Calculated properties

Crystal, System, Functional, Remark, Quadrupole coupling C_Q of ¹⁷O [MHz]
a-InGaZnO₄ (cooling rate 270 K/ps), "O atom (bonded to 3 In and 1 Ga; 2.91 Å from the defect) at an O vacancy holding one H (charge -1; as H on metal; the missing O was bonded to 2 In and 1 Ga; nearest metals Zn at 1.7 Å, In at 2.0 Å, In at 2.5 Å, Zn at 3.0 Å and Ga at 3.5 Å)", LAK on r²SCAN geometries, "such values missed their lab check; a learned potential made the glass; it may ionize in a larger cell; metals trap two of the electrons, and in HSE06 such forms are almost never as stable as charge +1", 1.88